Computed values

[r2SCAN] NbNi (R-3m): mean formation energy of a set of vacancies = 1.70 eV
[r2SCAN] TiPd2Zn (Fm-3m): mean formation energy of a set of vacancies = 1.17 eV